## GeH4 + Si2Cl6 → GeH3SiCl3 + SiHCl3 (silylation, gas phase)
transition-state theory with Eckart tunneling on PBE0-D3(BJ)//ωB97X-D3(BJ) results
remark: not checked against measurements
log₁₀ of the rate coefficient in cm³ molecule⁻¹ s⁻¹ at 100 °C in the high-pressure limit: -49.4
log₁₀ of the rate coefficient in cm³ molecule⁻¹ s⁻¹ at 200 °C in the high-pressure limit: -41.8
log₁₀ of the rate coefficient in cm³ molecule⁻¹ s⁻¹ at 300 °C in the high-pressure limit: -36.7
log₁₀ of the rate coefficient in cm³ molecule⁻¹ s⁻¹ at 400 °C in the high-pressure limit: -33.2

## second transition state in the aqueous cleavage of the Sn-O bond of Sn(OH)3-OGa(OH)2(H2O) (a cluster model of an oxide of In, Ga, Zn or Sn, such as IGZO or ITO) by HCl, 3 further explicit waters, etchant at 1 mol/L, its parts already together, a path on which the metal first binds the new group; at this point: Sn-O breaks
B3LYP-D4/C-PCM results
d(Sn–O) for the bond to the leaving group: 3.035 angstrom
magnitude of the imaginary wavenumber: 100 1/cm